Relaxed structures from a DFT study of interstitial Na in Ge4SeS3 (P-1)

They can include metastable forms and reference structures, such as a clean host or a free molecule. Learned potentials proposed many of the starting structures, and made any amorphous part.

A periodic cell (Ge32NaS24Se8, charge +1), relaxed in r2SCAN+rVV10 with forces of up to 0.12 eV/Å left:
65
Lattice="2.3529 -11.3034 -0.0003 -11.5463 -0.0593 -0.0006 -3.515 2.8268 -10.6645" pbc="T T T"
Ge -11.494 1.048 -10.005
Ge -6.92 -7.458 -9.52
Ge -7.905 -1.87 -9.474
Ge -13.755 -1.774 -9.497
Ge -4.62 -4.525 -9.376
S -13.808 0.579 -9.389
Ge -5.555 1.038 -9.354
S -9.233 -7.941 -9.313
Ge -1.111 -7.412 -9.343
Ge -10.235 -4.777 -9.331
S -10.293 -2.381 -9.183
S -7.901 0.574 -9.179
S -3.501 -7.817 -9.132
S -12.704 -5.028 -9.144
S -6.998 -5.004 -9.104
S -4.621 -2.104 -9.121
S -10.674 0.403 -7.428
Na -12.707 1.856 -7.303
S -4.069 -4.95 -7.054
Se -6.473 -7.842 -7.038
Se -7.481 -2.173 -6.964
Se -1.731 -1.978 -7.012
S -9.811 -4.905 -6.892
S -5.291 0.667 -6.918
Se -0.825 -7.555 -6.774
Ge -3.994 -7.374 -6.753
Ge -10.699 -1.865 -6.838
Ge -8.467 0.933 -6.834
Ge -7.385 -4.694 -6.706
Ge -1.705 -4.513 -6.733
Ge -4.976 -1.745 -6.729
Ge -9.938 -7.04 -5.87
Ge -3.359 1.288 -5.709
Ge -8.808 -1.185 -4.076
Ge -4.318 -9.513 -3.992
Ge -2.007 -6.634 -4.037
Ge -11.082 -3.846 -4.041
Ge -5.335 -3.831 -4.04
Ge -3.001 -1.057 -3.958
Ge -7.684 -6.881 -3.91
Ge -9.835 -9.591 -3.841
Se -5.201 -6.379 -3.806
Se -6.321 -0.729 -3.792
S -1.897 -9.07 -3.678
Se -11.018 -6.372 -3.669
S -8.683 -3.58 -3.745
S -2.939 -3.451 -3.742
Se -12.077 -0.771 -3.74
S -7.49 -9.233 -3.608
S -2.335 -6.291 -1.659
S 0.002 -3.567 -1.675
S -5.772 -3.532 -1.678
S -9.162 -0.779 -1.664
S -4.575 -9.158 -1.62
S -7.996 -6.41 -1.567
S -3.412 -0.698 -1.601
S 1.242 -9.243 -1.497
Ge -8.161 -3.973 -1.385
Ge -2.395 -3.877 -1.365
Ge -4.707 -6.724 -1.296
Ge -5.807 -1.122 -1.309
Ge -6.888 -9.688 -1.13
Ge -1.11 -9.659 -1.051
Ge -11.501 -1.265 -1.114
Ge -10.263 -6.92 -0.863

A periodic cell (Ge32NaS24Se8, charge -1), relaxed in r2SCAN+rVV10 with forces of up to 0.12 eV/Å left:
65
Lattice="2.3529 -11.3034 -0.0003 -11.5463 -0.0593 -0.0006 -3.515 2.8268 -10.6645" pbc="T T T"
Ge -8.209 -1.456 -9.643
Ge -13.703 -1.815 -9.4
Ge -5.703 1.065 -9.36
Ge -1.081 -7.495 -9.284
Ge -6.784 -7.433 -9.334
S -12.712 -5.174 -9.273
Ge -4.335 -4.625 -9.329
Ge -11.411 1.08 -9.277
S -4.539 -2.205 -9.078
S -10.476 -1.911 -9.146
S -9.183 -7.758 -9.025
S -3.44 -7.843 -9.028
Na -9.116 -4.179 -9.014
S -13.8 0.605 -9.031
S -8.103 0.842 -9.007
S -6.671 -5.062 -8.902
S -3.749 -5.016 -6.971
Se -7.508 -2.135 -7.006
S -5.159 0.643 -7.013
Se -0.499 -7.771 -6.856
Se -1.666 -2.149 -6.925
S -10.936 0.728 -6.906
Se -6.286 -7.748 -6.823
Ge -1.351 -4.641 -6.827
Ge -10.697 -1.71 -6.806
S -9.524 -5.092 -6.657
Ge -5.036 -1.767 -6.734
Ge -2.792 0.987 -6.681
Ge -9.446 -7.437 -6.639
Ge -3.734 -7.407 -6.647
Ge -8.544 1.024 -6.601
Ge -7.21 -4.606 -6.473
Ge -9.951 -9.608 -4.251
Ge -10.991 -3.926 -4.081
Ge -1.9 -6.723 -4.024
Ge -4.177 -9.474 -3.877
Ge -7.711 -6.814 -3.929
Ge -8.789 -1.2 -3.944
Ge -3.069 -1.101 -3.906
S -1.771 -9.126 -3.756
Se -10.936 -6.442 -3.827
Ge -5.33 -3.834 -3.82
Se -6.289 -0.715 -3.773
S -8.6 -3.629 -3.693
Se -12.098 -0.798 -3.746
S -7.626 -9.222 -3.642
Se -5.196 -6.371 -3.632
S -2.946 -3.489 -3.585
S 1.019 -9.012 -1.81
S -2.207 -6.339 -1.651
S 0.112 -3.664 -1.684
S -8.239 -6.343 -1.615
S -3.509 -0.575 -1.563
S -4.437 -9.198 -1.538
S -5.864 -3.383 -1.466
S -8.998 -1.065 -1.546
Ge -8.314 -9.884 -1.45
Ge -1.458 -9.479 -1.368
Ge 0.908 -6.564 -1.334
Ge -2.226 -3.933 -1.281
Ge -8.367 -3.523 -1.276
Ge -11.402 -1.06 -1.261
Ge -5.895 -0.96 -1.258
Ge -4.532 -6.868 -1.226
Ge -7.337 -7.958 -0.182

A periodic cell (Ge32NaS24Se8, atomic moments summing to 0.6 μB), relaxed in r2SCAN+rVV10 with forces of up to 0.14 eV/Å left:
65
Lattice="2.3529 -11.3034 -0.0003 -11.5463 -0.0593 -0.0006 -3.515 2.8268 -10.6645" pbc="T T T"
Ge -8.215 -1.441 -9.66
Ge -13.735 -1.807 -9.408
Ge -1.06 -7.506 -9.334
Ge -6.772 -7.437 -9.323
S -12.697 -5.166 -9.306
Ge -4.345 -4.621 -9.316
Ge -11.433 1.104 -9.293
Ge -5.694 1.055 -9.343
S -10.498 -1.887 -9.178
S -4.56 -2.201 -9.084
S -13.83 0.62 -9.052
S -3.411 -7.851 -9.036
S -9.171 -7.74 -9.019
S -8.098 0.841 -9.017
S -6.666 -5.072 -8.874
Na -9.062 -4.1 -8.931
S -3.742 -5.023 -6.968
Se -7.522 -2.149 -7.001
S -5.163 0.639 -7
Se -0.499 -7.754 -6.888
Se -1.695 -2.133 -6.938
S -10.941 0.725 -6.92
Se -6.269 -7.769 -6.827
Ge -1.366 -4.623 -6.829
Ge -10.729 -1.699 -6.836
Ge -3.713 -7.421 -6.653
Ge -5.044 -1.777 -6.739
Ge -2.796 1.002 -6.69
Ge -9.461 -7.454 -6.631
S -9.532 -5.1 -6.618
Ge -8.546 1.004 -6.613
Ge -7.209 -4.612 -6.445
Ge -9.922 -9.624 -4.198
Ge -10.96 -3.972 -4.166
Ge -1.884 -6.711 -4.017
Ge -8.825 -1.169 -3.959
Ge -4.149 -9.467 -3.892
Ge -7.659 -6.827 -3.95
Ge -5.347 -3.831 -3.85
Ge -3.114 -1.069 -3.916
S -1.741 -9.113 -3.763
Se -10.921 -6.468 -3.777
Se -12.127 -0.82 -3.751
Se -6.328 -0.714 -3.761
S -7.56 -9.236 -3.654
S -8.614 -3.586 -3.671
Se -5.169 -6.372 -3.642
S -2.982 -3.463 -3.603
S 1.112 -9.121 -1.748
S 0.027 -3.603 -1.712
S -8.213 -6.319 -1.61
S -2.219 -6.295 -1.637
S -3.558 -0.558 -1.564
S -4.375 -9.2 -1.534
S -5.869 -3.389 -1.479
S -9.144 -0.951 -1.546
Ge -8.08 -9.88 -1.43
Ge -1.484 -9.464 -1.37
Ge 0.956 -6.731 -1.294
Ge -2.326 -3.903 -1.293
Ge -8.317 -3.565 -1.271
Ge -11.531 -1.287 -1.273
Ge -4.519 -6.866 -1.23
Ge -5.927 -0.95 -1.247
Ge -7.292 -7.86 -0.112

A periodic cell (Ge32NaS24Se8, charge +1), relaxed in r2SCAN+rVV10 with forces of up to 0.10 eV/Å left:
65
Lattice="2.3529 -11.3034 -0.0003 -11.5463 -0.0593 -0.0006 -3.515 2.8268 -10.6645" pbc="T T T"
Ge -11.629 1.127 -9.817
Ge -6.899 -7.423 -9.462
Ge -7.9 -1.95 -9.474
Ge -2.275 -1.727 -9.456
Ge -1.119 -7.359 -9.41
Ge -4.555 -4.608 -9.365
Ge -5.528 1.036 -9.428
Ge -10.271 -4.764 -9.346
S -7.913 0.537 -9.346
S -10.31 -2.363 -9.224
S -13.938 0.638 -9.153
S -3.466 -7.858 -9.091
S -9.283 -7.819 -9.121
S -12.687 -5.02 -9.059
S -6.951 -5.011 -9.075
S -4.643 -2.18 -9.105
S -10.781 0.473 -7.575
Ge -8.397 0.875 -7.108
Se -6.368 -7.89 -6.994
S -9.769 -5.088 -6.974
S -4.02 -5.016 -7.023
Se -1.72 -2.075 -6.984
S -5.137 0.638 -7.035
Se -0.62 -7.745 -6.929
Se -7.509 -2.175 -6.933
Ge -10.717 -1.847 -6.947
Ge -2.764 1.031 -6.757
Ge -9.661 -7.486 -6.714
Ge -3.872 -7.429 -6.73
Ge -7.378 -4.716 -6.7
Ge -1.644 -4.605 -6.71
Ge -4.981 -1.77 -6.737
Na -10.4 0.771 -5.137
Ge -2.027 -6.701 -3.98
Ge -5.329 -3.871 -3.995
Ge -11.142 -3.807 -4.001
Ge -3.162 -1.041 -3.957
Ge -4.256 -9.527 -3.938
Ge -8.758 -1.183 -3.943
Ge -7.827 -6.647 -3.849
Se -11.042 -6.351 -3.766
S -1.888 -9.111 -3.656
Se -5.267 -6.401 -3.745
S -8.722 -3.512 -3.691
S -2.961 -3.453 -3.679
Se -6.332 -0.759 -3.709
Ge -10.211 -9.334 -3.637
Se -12.249 -0.633 -3.62
S -7.809 -8.933 -3.236
S -4.655 -9.166 -1.564
S -2.366 -6.296 -1.608
S -5.815 -3.55 -1.626
S -0.03 -3.468 -1.624
S -9.275 -0.679 -1.584
S -3.524 -0.609 -1.587
S -8.22 -6.202 -1.519
S 0.904 -8.988 -1.374
Ge -1.473 -9.496 -1.26
Ge -4.739 -6.736 -1.266
Ge -2.43 -3.869 -1.335
Ge -8.222 -3.831 -1.31
Ge 0.911 -6.518 -1.227
Ge -5.841 -1.152 -1.213
Ge -11.641 -1.123 -1.166
Ge -6.978 -9.594 -0.977

A periodic cell (Ge32NaS24Se8, charge +1), relaxed in r2SCAN+rVV10 with forces of up to 0.15 eV/Å left:
65
Lattice="2.3529 -11.3034 -0.0003 -11.5463 -0.0593 -0.0006 -3.515 2.8268 -10.6645" pbc="T T T"
Ge -1.098 -7.38 -9.567
Ge -5.721 1.068 -9.618
Ge -6.912 -7.352 -9.53
Ge -13.676 -1.968 -9.465
Ge -10.314 -4.648 -9.355
Ge -4.582 -4.601 -9.448
Ge -7.998 -1.784 -9.416
Ge -11.277 0.973 -9.422
S -13.661 0.48 -9.282
S -4.555 -2.231 -9.167
S -9.211 -7.911 -9.12
S -3.457 -7.825 -9.116
S -12.715 -5.045 -9.075
S -6.973 -4.946 -9.087
S -10.376 -2.222 -9.083
S -8.063 0.648 -9.113
S -4.947 0.455 -7.341
Se -0.455 -7.873 -7.116
S -4.07 -4.936 -7.06
Se -6.429 -7.74 -7.023
S -9.784 -5.063 -7.011
S -10.844 0.597 -7.029
Ge -2.53 0.846 -7.001
Se -1.706 -2.161 -6.928
Se -7.483 -2.106 -6.932
Ge -4.035 -7.24 -6.781
Ge -4.923 -1.86 -6.812
Ge -9.56 -7.471 -6.748
Ge -1.649 -4.698 -6.701
Ge -7.416 -4.64 -6.703
Ge -10.716 -1.818 -6.711
Ge -8.476 1.025 -6.745
Na -2.368 -9.029 -5.612
Ge -7.746 -6.757 -3.956
Ge -11.091 -3.924 -3.972
Ge -5.344 -3.819 -3.982
Ge -8.858 -1.108 -3.953
Ge -3.073 -1.058 -3.974
Ge -9.955 -9.561 -3.945
Se -5.217 -6.356 -3.758
Se -12.11 -0.783 -3.764
S -7.582 -9.165 -3.667
Ge -1.999 -6.695 -3.712
Se -11.009 -6.454 -3.694
S -8.714 -3.518 -3.658
S -2.954 -3.463 -3.7
Se -6.359 -0.658 -3.683
Ge -4.287 -9.442 -3.611
S -1.905 -9.052 -3.154
S -8.077 -6.352 -1.583
S -5.778 -3.533 -1.605
S -0.039 -3.503 -1.622
S -9.264 -0.675 -1.596
S -3.439 -0.732 -1.563
S 1.221 -9.169 -1.542
S -4.794 -9.085 -1.37
S -2.409 -6.193 -1.442
Ge -7.185 -9.569 -1.278
Ge -8.174 -3.927 -1.316
Ge -2.45 -3.771 -1.323
Ge -11.616 -1.158 -1.278
Ge -10.442 -6.809 -1.222
Ge -4.825 -6.607 -1.218
Ge -5.822 -1.125 -1.219
Ge -1.09 -9.675 -0.894

A periodic cell (Ge32NaS24Se8, charge +1), relaxed in r2SCAN+rVV10:
65
Lattice="2.3529 -11.3034 -0.0003 -11.5463 -0.0593 -0.0006 -3.515 2.8268 -10.6645" pbc="T T T"
Ge -2.469 -1.591 -9.804
Ge -11.621 1.132 -9.597
Ge -1.127 -7.253 -9.527
Ge -5.785 1.061 -9.479
Ge -6.935 -7.386 -9.393
Ge -8.03 -1.807 -9.382
Ge -10.331 -4.63 -9.3
Ge -4.594 -4.52 -9.312
S -13.971 0.73 -9.151
S -9.309 -7.817 -9.076
S -4.75 -2.092 -9.113
S -3.473 -7.806 -8.986
S -6.973 -4.978 -9.01
S -12.717 -4.947 -8.98
S -10.404 -2.22 -9.016
S -8.125 0.62 -9.045
S -5.246 0.71 -7.051
S -4.065 -4.911 -6.951
Se -1.73 -2.119 -6.995
S -10.839 0.567 -6.992
Se -6.413 -7.786 -6.911
Se -0.639 -7.725 -6.948
S -9.788 -5.051 -6.919
Se -7.533 -2.144 -6.868
Ge -2.896 1.09 -6.787
Ge -9.716 -7.442 -6.702
Ge -5.047 -1.655 -6.741
Ge -8.411 1.001 -6.668
Ge -7.393 -4.686 -6.628
Ge -1.663 -4.643 -6.61
Ge -10.736 -1.873 -6.64
Ge -3.964 -7.277 -6.545
Ge -9.396 -9.805 -4.943
Ge -2.781 -1.44 -4.752
Ge -5.329 -3.828 -3.968
Ge -4.3 -9.458 -3.941
Ge -7.752 -6.785 -3.948
Ge -2.044 -6.634 -3.928
Ge -11.011 -4.024 -3.947
Ge -8.712 -1.159 -3.93
Se -11.918 -0.935 -3.881
S -2.915 -3.587 -3.753
S -7.464 -9.182 -3.737
Se -10.997 -6.561 -3.675
Se -5.229 -6.36 -3.732
Se -6.235 -0.679 -3.664
S -2.076 -8.925 -3.648
S -8.651 -3.579 -3.627
Na -0.031 -10.314 -3.236
S -8.097 -6.404 -1.56
S -5.732 -3.521 -1.576
S -4.725 -9.118 -1.537
S -2.393 -6.22 -1.528
S -0.01 -3.491 -1.529
S -9.198 -0.712 -1.544
S -3.458 -0.631 -1.35
Ge -7.078 -9.569 -1.293
Ge -8.106 -3.989 -1.304
Ge -2.467 -3.804 -1.321
Ge -11.595 -1.101 -1.31
S 1.158 -9.092 -1.239
Ge -4.762 -6.693 -1.221
Ge 1.039 -6.744 -1.18
Ge -5.783 -1.062 -1.176
Ge -1.041 -9.72 -0.388

A periodic cell (Ge32NaS24Se8, charge +1), relaxed in r2SCAN+rVV10 with forces of up to 0.15 eV/Å left:
65
Lattice="2.3529 -11.3034 -0.0003 -11.5463 -0.0593 -0.0006 -3.515 2.8268 -10.6645" pbc="T T T"
Ge -5.748 1.078 -9.68
Ge -6.9 -7.358 -9.492
Ge -1.102 -7.385 -9.54
Ge -13.662 -1.984 -9.47
Ge -4.538 -4.653 -9.404
Ge -10.311 -4.644 -9.355
Ge -8 -1.777 -9.424
Ge -11.272 0.98 -9.429
S -13.654 0.48 -9.304
S -4.533 -2.281 -9.173
S -9.212 -7.907 -9.109
S -3.464 -7.829 -9.107
S -12.711 -5.044 -9.069
S -6.94 -4.957 -9.074
S -10.374 -2.218 -9.086
S -8.079 0.654 -9.121
S -4.937 0.431 -7.415
Se -0.479 -7.876 -7.09
Se -6.412 -7.748 -6.992
S -9.778 -5.06 -7.011
S -4.035 -4.977 -7.02
S -10.85 0.597 -7.034
Ge -2.529 0.83 -7.033
Se -1.701 -2.159 -6.93
Se -7.477 -2.11 -6.943
Ge -3.996 -7.296 -6.753
Ge -4.917 -1.864 -6.833
Ge -9.572 -7.471 -6.738
Ge -1.614 -4.699 -6.693
Ge -7.41 -4.641 -6.699
Ge -10.714 -1.814 -6.714
Ge -8.482 1.017 -6.748
Na -2.344 -9.186 -5.581
Ge -7.749 -6.752 -3.954
Ge -11.091 -3.913 -3.982
Ge -5.348 -3.81 -3.987
Ge -8.862 -1.096 -3.96
Ge -3.072 -1.044 -3.977
Ge -9.967 -9.555 -3.934
Se -5.221 -6.348 -3.755
Se -12.112 -0.777 -3.761
S -7.593 -9.16 -3.658
Ge -2.009 -6.681 -3.731
Se -11.01 -6.445 -3.707
S -8.714 -3.508 -3.667
S -2.959 -3.444 -3.709
Se -6.365 -0.64 -3.694
Ge -4.317 -9.413 -3.597
S -1.932 -9.016 -3.131
S -8.087 -6.34 -1.585
S -5.781 -3.515 -1.613
S -0.04 -3.502 -1.629
S -9.265 -0.666 -1.599
S -3.449 -0.713 -1.568
S 1.207 -9.159 -1.537
S -2.416 -6.175 -1.456
S -4.806 -9.068 -1.356
Ge -7.195 -9.561 -1.267
Ge -8.177 -3.912 -1.324
Ge -2.453 -3.766 -1.334
Ge -11.612 -1.16 -1.277
Ge -10.455 -6.795 -1.234
Ge -4.828 -6.587 -1.213
Ge -5.834 -1.104 -1.227
Ge -1.103 -9.657 -0.882

A periodic cell (Ge32NaS24Se8, charge -1), relaxed in r2SCAN+rVV10:
65
Lattice="2.3529 -11.3034 -0.0003 -11.5463 -0.0593 -0.0006 -3.515 2.8268 -10.6645" pbc="T T T"
Ge -2.376 -1.621 -9.462
Ge -5.781 1.126 -9.479
Ge -6.803 -7.415 -9.368
Ge -10.163 -4.665 -9.411
Ge -4.477 -4.522 -9.425
Ge -8.051 -1.726 -9.449
Ge -1.065 -7.335 -9.346
S -8.17 0.686 -9.277
Ge -11.58 1.074 -9.31
S -9.216 -7.778 -9.167
S -6.841 -4.96 -9.197
S -4.732 -2.099 -9.157
S -14.051 0.746 -9.227
S -3.472 -7.732 -9.129
S -12.577 -4.979 -9.067
S -10.414 -2.259 -9.062
S -5.301 0.741 -7.164
S -9.534 -5.089 -7.103
S -4.012 -4.894 -7.101
Se -7.59 -2.087 -6.978
Se -1.968 -1.963 -6.963
S -11.674 1.064 -6.987
Se -6.398 -7.663 -6.913
Se -0.516 -7.693 -6.9
Ge -9.462 -7.559 -6.757
Ge -3.915 -7.25 -6.768
Ge -7.201 -4.725 -6.808
Ge -11.059 -2.641 -6.751
Ge -5.107 -1.609 -6.784
Ge -2.736 1.071 -6.776
Ge -1.524 -4.475 -6.72
Na -7.924 0.994 -6.497
Ge -10.254 -0.443 -5.752
Ge -3.069 -1.032 -4.084
Ge -7.652 -6.754 -3.969
Ge -1.933 -6.665 -4.003
Ge -5.31 -3.793 -4.012
Ge -4.109 -9.483 -3.901
Ge -9.875 -9.386 -3.929
Ge -10.953 -3.853 -3.927
Se -10.955 -6.352 -3.753
Se -5.148 -6.33 -3.79
Se -11.996 -0.622 -3.798
S -1.767 -9.074 -3.651
S -2.906 -3.415 -3.741
Ge -8.663 -1.325 -3.73
Se -6.259 -0.71 -3.691
S -7.496 -9.151 -3.626
S -8.551 -3.706 -3.574
S -4.583 -9.125 -1.584
S 1.173 -9.076 -1.577
S -7.998 -6.424 -1.56
S -2.299 -6.21 -1.629
S -5.68 -3.591 -1.595
S 0.012 -3.434 -1.59
S -3.33 -0.61 -1.639
S -9.131 -0.724 -1.47
Ge -2.419 -3.789 -1.362
Ge -6.948 -9.549 -1.263
Ge -1.208 -9.517 -1.278
Ge -4.665 -6.677 -1.27
Ge -10.405 -6.729 -1.237
Ge -8.058 -4.024 -1.206
Ge -11.496 -1.117 -1.132
Ge -5.615 -1.212 -0.932

A periodic cell (Ge72NaS54Se18, charge +1), relaxed in r2SCAN+rVV10:
145
Lattice="6.8548 8.5378 -10.6638 6.9353 8.5062 10.6651 10.3842 -8.4173 -10.6642" pbc="T T T"
Ge 14.41 1.327 -17.548
Na 16.063 -0.45 -16.251
Ge 13.075 4.76 -14.635
Ge 18.828 4.775 -14.61
Ge 16.43 1.917 -14.352
Se 13.218 2.229 -14.386
Se 14.379 -3.365 -14.308
Se 18.948 2.247 -14.335
S 15.448 5.113 -14.325
S 21.204 5.136 -14.333
Ge 14.124 -0.843 -14.238
S 16.511 -0.448 -13.784
S 10.299 2.241 -12.27
S 12.591 5.082 -12.276
S 11.441 -3.388 -12.226
S 18.342 5.128 -12.246
S 16 2.403 -12.081
S 13.602 -0.517 -12.002
Ge 10.201 4.669 -12.005
Ge 11.21 -0.972 -11.92
Ge 13.591 1.963 -11.856
Ge 15.938 4.826 -11.942
Ge 12.539 7.509 -11.947
Ge 18.288 7.539 -11.929
Ge 10.45 -7.28 -9.575
Ge 21.939 6.9 -9.62
Ge 8.217 3.837 -9.495
Ge 12.812 -4.512 -9.356
Ge 9.299 -1.691 -9.411
Ge 15.06 -1.635 -9.394
Ge 13.924 4.015 -9.399
Ge 19.678 4.042 -9.435
Ge 10.619 6.767 -9.437
Ge 16.253 6.844 -9.359
Ge 11.639 1.134 -9.335
Ge 17.396 1.196 -9.343
S 8.223 6.296 -9.309
S 21.861 9.322 -9.187
S 10.41 -4.897 -9.09
S 9.252 0.725 -9.064
S 11.543 3.563 -9.075
S 17.31 3.62 -9.062
S 13.873 6.428 -9.06
S 19.605 6.471 -9.116
S 10.421 9.192 -9.135
S 16.091 9.264 -9.097
S 12.689 -2.099 -9.047
S 15.017 0.779 -9.035
S 5.384 6.165 -7.352
S 7.498 -4.883 -7.082
Se 7.563 9.146 -7.141
S 6.392 0.69 -7.02
S 12.155 0.719 -6.989
Se 8.624 3.577 -6.966
S 10.994 6.38 -7.04
S 16.816 6.432 -6.994
Ge 7.807 6.54 -7.027
Se 18.92 9.343 -7.003
Se 9.779 -2.104 -6.92
Se 14.41 3.63 -6.923
Se 13.213 9.276 -6.942
Ge 5.423 3.835 -6.833
Ge 10.019 9.587 -6.774
Ge 9.901 -4.634 -6.723
Ge 6.52 -1.709 -6.716
Ge 12.29 -1.694 -6.687
Ge 8.754 1.042 -6.7
Ge 14.529 1.098 -6.673
Ge 11.135 3.978 -6.72
Ge 16.93 4.023 -6.697
Ge 13.364 6.757 -6.698
Ge 19.185 6.806 -6.738
Ge 15.717 9.665 -6.714
Ge 8.462 -1.02 -3.986
Ge 14.223 -0.998 -3.978
Ge 5.037 1.898 -3.974
Ge 10.817 1.9 -3.985
Ge 16.595 1.936 -3.984
Ge 13.044 4.657 -3.975
Ge 15.418 7.568 -3.994
Ge 11.842 10.311 -3.964
Ge 17.643 10.339 -3.959
Ge 14.238 13.221 -4
Ge 7.263 4.673 -3.901
Ge 18.815 4.718 -3.921
Ge 9.59 7.555 -3.91
Se 5.199 -0.634 -3.768
Se 10.966 -0.627 -3.756
Se 16.733 -0.598 -3.759
Se 15.554 5.045 -3.751
Se 14.36 10.691 -3.76
S 7.406 2.267 -3.688
S 13.187 2.256 -3.689
S 18.962 2.311 -3.67
Se 9.774 5.027 -3.74
S 11.968 7.907 -3.685
S 17.791 7.936 -3.651
S 16.615 13.588 -3.686
S 2.287 -0.637 -1.628
S 8.053 -0.591 -1.624
S 13.81 -0.569 -1.611
S 4.565 2.169 -1.597
S 10.324 2.219 -1.613
S 16.09 2.252 -1.617
S 12.634 5.07 -1.606
S 14.905 7.886 -1.631
S 11.478 10.713 -1.594
S 13.752 13.539 -1.636
S 6.902 4.972 -1.51
S 9.224 7.844 -1.51
Ge 2.175 1.776 -1.323
Ge 7.935 1.829 -1.327
Ge 13.701 1.853 -1.325
Ge 10.263 4.63 -1.257
Ge 16.008 4.662 -1.258
Ge 12.517 7.491 -1.325
Ge 14.852 10.296 -1.284
Ge 11.373 13.134 -1.325
Ge 13.705 15.955 -1.285
Ge 4.514 4.562 -1.178
Ge 9.119 10.268 -1.196
Ge 6.915 7.339 -0.878
Ge 5.925 1.122 1.217
Ge 11.581 1.199 1.162
Ge 13.904 4.023 1.203
Ge 10.498 6.789 1.247
Ge 8.216 3.914 1.305
Ge 12.822 9.531 1.263
S 12.755 11.934 1.488
S 5.824 3.533 1.593
S 11.529 3.608 1.559
S 8.128 6.335 1.609
S 13.849 6.419 1.566
S 10.422 9.203 1.582
S 2.959 3.457 3.656
S 8.718 3.527 3.667
Se 5.183 6.381 3.743
Se 10.95 6.417 3.739
S 7.558 9.179 3.664
Se 9.821 12.074 3.708
Ge 9.934 9.542 3.95
Ge 5.325 3.846 3.96
Ge 11.09 3.892 3.954
Ge 7.683 6.783 3.981
Ge 9.629 7.462 6.676

A periodic cell (Ge72NaS54Se18, charge -1), relaxed in r2SCAN+rVV10:
145
Lattice="6.8548 8.5378 -10.6638 6.9353 8.5062 10.6651 10.3842 -8.4173 -10.6642" pbc="T T T"
Ge 17.316 1.117 -19.965
Ge 14.603 1.178 -17.359
Ge 18.947 4.732 -14.663
Ge 14.251 -0.871 -14.607
Ge 16.529 1.878 -14.611
Ge 13.071 4.82 -14.592
Se 14.383 -3.406 -14.373
Se 13.245 2.282 -14.433
S 16.625 -0.524 -14.318
S 15.459 5.142 -14.328
S 21.306 5.109 -14.296
S 11.301 -3.358 -12.354
S 10.383 2.143 -12.276
S 16.099 2.302 -12.259
S 18.4 5.09 -12.283
S 13.736 -0.485 -12.25
S 12.564 5.144 -12.229
Ge 11.358 -6.927 -12.117
Ge 11.335 -0.774 -11.98
Ge 13.703 1.94 -11.95
Ge 16.014 4.723 -11.987
Ge 10.13 4.853 -12.011
Ge 18.328 7.487 -11.939
Ge 12.201 -4.941 -10.807
Ge 14.996 -1.367 -9.533
Ge 9.371 -1.68 -9.439
Ge 8.179 3.974 -9.431
Ge 19.748 4.023 -9.403
Ge 13.901 4.076 -9.442
Ge 22.076 6.791 -9.353
Ge 16.252 6.857 -9.382
S 10.275 -5.03 -9.312
Ge 11.696 1.186 -9.347
Ge 17.451 1.221 -9.343
Ge 10.508 6.856 -9.332
S 12.663 -1.743 -9.182
S 9.301 0.729 -9.099
S 15.053 0.958 -9.054
S 11.546 3.634 -9.078
S 17.363 3.626 -9.087
S 19.683 6.428 -9.086
S 21.909 9.204 -9.057
S 16.154 9.269 -9.068
S 8.123 6.393 -9.04
S 13.878 6.476 -9.043
S 10.382 9.278 -9.035
S 7.685 -4.969 -7.042
Se 9.856 -2.076 -6.978
Se 15.568 -2.027 -6.991
S 6.435 0.685 -7.02
S 12.135 0.854 -6.969
S 5.255 6.315 -6.983
S 11.013 6.405 -6.97
S 16.815 6.428 -7.023
Ge 10.089 -4.594 -6.88
Ge 12.368 -1.582 -6.85
Se 8.657 3.572 -6.932
Se 14.422 3.685 -6.943
Se 7.486 9.253 -6.858
Se 13.256 9.28 -6.914
Se 19.025 9.296 -6.937
Ge 6.579 -1.715 -6.73
Ge 8.807 1.043 -6.726
Ge 14.508 1.171 -6.678
Ge 5.408 3.913 -6.682
Ge 11.162 3.991 -6.722
Ge 16.925 4.04 -6.737
Ge 7.621 6.703 -6.678
Ge 13.379 6.764 -6.664
Ge 19.189 6.77 -6.724
Ge 15.778 9.66 -6.686
Ge 10.065 9.581 -6.63
Ge 16.588 1.837 -4.294
Ge 18.839 4.665 -4.066
Ge 14.309 -1.047 -3.982
Ge 10.801 1.874 -3.974
Ge 7.339 4.617 -3.985
Ge 13.016 4.648 -4.011
Ge 9.671 7.534 -3.966
Ge 15.44 7.607 -4.022
Ge 14.305 13.146 -3.954
Ge 8.482 -1 -3.947
Se 15.527 5.071 -3.851
Ge 11.935 10.268 -3.938
Ge 17.666 10.338 -3.947
Se 5.263 -0.642 -3.775
Se 10.996 -0.647 -3.754
Ge 5.064 1.911 -3.849
Se 9.836 5.003 -3.763
Se 14.449 10.617 -3.759
S 7.487 2.226 -3.694
S 13.177 2.243 -3.701
S 18.882 2.275 -3.679
S 12.048 7.869 -3.674
S 17.834 7.891 -3.702
Se 8.654 10.631 -3.676
S 16.718 13.446 -3.747
S 15.995 2.356 -1.841
S 8.081 -0.578 -1.588
S 13.855 -0.606 -1.612
S 10.36 2.209 -1.599
S 6.977 5.047 -1.619
S 12.673 5.036 -1.628
S 9.197 7.842 -1.578
S 14.958 7.84 -1.642
S 11.519 10.659 -1.577
S 13.839 13.388 -1.61
S 2.563 -1.079 -1.528
S 4.648 2.182 -1.55
Ge 15.83 4.752 -1.377
Ge 5.68 -0.981 -1.284
Ge 7.934 1.839 -1.33
Ge 13.64 1.772 -1.346
Ge 4.61 4.493 -1.273
Ge 10.293 4.612 -1.27
Ge 6.811 7.439 -1.298
Ge 12.579 7.456 -1.317
Ge 14.974 10.282 -1.267
Ge 11.501 13.089 -1.281
Ge 9.149 10.251 -1.206
Ge 13.964 16.023 -1.246
Ge 5.923 1.098 1.245
Ge 11.673 1.155 1.241
Ge 10.513 6.791 1.248
Ge 8.337 3.933 1.332
Ge 14.043 3.954 1.265
Ge 12.847 9.61 1.294
S 11.653 3.56 1.587
Na 3.598 4.377 1.646
S 8.147 6.356 1.589
S 13.92 6.375 1.567
S 10.453 9.205 1.598
S 12.728 12.028 1.602
S 6.023 3.46 1.739
S 8.848 3.519 3.691
Se 11.01 6.397 3.731
S 7.582 9.181 3.677
Se 9.825 12.033 3.761
S 3.111 3.392 3.976
Ge 11.211 3.873 3.969
Ge 7.673 6.755 3.953
Ge 9.972 9.496 3.974
Ge 5.41 3.86 4.207
Ge 9.702 7.349 6.771
Se 6.423 7.778 6.908
